First-principles data

hexagonal B2SnZr2 (P-6m2, #187) was studied in r2SCAN, where its resistivity at 300 K of a square wire 8 nm wide in r2SCAN equals 24.0 μΩ cm.